- GaAs(110), with one OH on each top Ga and one H on each top As, etch step *Ga + *OH + HCl(g) → *Ga-Cl + H2O(g) (HCl turning OH into H2O), 1.35 nm² cell: r2SCAN+rVV10 (remark: not checked against measurements; a higher saddle may lie on the way; the saddle covers only a later part of the step; the saddle covers only part of the step; the surface is metastable, as it has a lower form) reverse barrier height referenced to the adsorbed products 0.53 eV